When self-diffusion in bulk Cu is calculated with r2SCAN (remark: this method missed its lab check), the V_Cu formation energy is 1.16 eV and the Cu self-interstitial atom formation energy is 3.50 eV.